First-principles data

Q: What does r2SCAN meta-GGA give for Mg3ZnO4 (Pm-3m)?
A: The formation energy is -2.62 eV per atom.

Q: What does r2SCAN meta-GGA give for Heusler MnRh₂Si?
A: The formation energy is -0.74 eV per atom.

Task: estimate the r²SCAN+rVV10 result for Bi₆GdGe₅SbTe₁₄ (Cm, #8).
Answer: formation energy -0.26 eV per atom

Task: estimate the r2SCAN meta-GGA result for ordered Cs₀.₅Na₀.₅Sr₃Nb₈O₁₆ (Pm, #6).
Answer: formation energy -2.80 eV per atom

Q: What does r²SCAN+rVV10 give for Ir₈MgSc₅Cs₂Ge₂ (I4/mmm, #139)?
A: The formation energy is -0.70 eV per atom.

Task: estimate the r2SCAN meta-GGA result for PdReN2 (P-6m2).
Answer: formation energy -0.16 eV per atom

Task: estimate the r2SCAN meta-GGA result for ordered CaHf₀.₅Zr₀.₅O₃ (P2₁/c, #14).
Answer: formation energy -3.62 eV per atom

Q: What does HSE06 hybrid DFT give for Ti₂HfSr₄O₁₀ (Cmcm, #63)?
A: The formation energy is -3.26 eV per atom.

Q: What does r2SCAN meta-GGA give for ordered Hf₁.₅Zr₁.₅Mo₂N₃S₄Br₂F (P3, #143)?
A: The formation energy is -1.70 eV per atom.

Q: What does r²SCAN+rVV10 give for Lu₅Se₆S₂ (P4₃32, #212)?
A: The formation energy is -1.98 eV per atom.

Q: What does r²SCAN+rVV10 give for Ga₂IrNi (P2₁, #4)?
A: The formation energy is -0.42 eV per atom.

Q: What does r2SCAN meta-GGA give for ZrSnO4 (Cmmm)?
A: The formation energy is -2.76 eV per atom.